First-principles data

LAK gives CsLu2Br7 (Cmmm) a mean electron mass of 0.86 electron masses.
vdW-DF3-opt2 predicts that Cs2In2As2O (C2/m) has a mean electron mass of 0.16 electron masses.
HSE06 gives SrCaAg2As2 (P-3m1) a mean electron mass of 0.04 electron masses.
vdW-DF3-opt1 predicts that Mg3CdSe4 (P-43m) has a mean electron mass of 0.16 electron masses.
rVV10 gives HfTeSe4 (C2/m) a mean electron mass of 0.11 electron masses.
PBEsol gives AlInGa2O6 (P31) a mean electron mass of 0.35 electron masses.
r2SCAN gives Ag3AsO3 (R3c) a mean electron mass of 1.00 electron masses.
r2SCAN gives Cd8S5SeTe2 (Pmm2) a mean electron mass of 0.12 electron masses.
HISS gives a two-dimensional crystal of SnSSe (C2/c) (number of layers: 1) (remark: doubtful) a mean electron mass of 0.33 electron masses.
TM gives Hg2SiGeO6 (R-3) a mean electron mass of 0.16 electron masses.
HSE06 gives CaB2F8 (C2/m) a mean electron mass of 0.78 electron masses.
PBEsol+D3(BJ) predicts that Ga2TeS (C2/m) (remark: doubtful) has a mean electron mass of 0.30 electron masses.
r2SCAN predicts that Cs2PtHgBr6 (I4/mmm) has a mean electron mass of 0.31 electron masses.
mTASK gives In2S3 (Cm) a mean electron mass of 0.46 electron masses.
r2SCAN gives CsRb2CdF5 (Immm) a mean electron mass of 0.50 electron masses.
r2SCAN predicts that CsRb2LaF6 (C2/m) has a mean electron mass of 0.56 electron masses.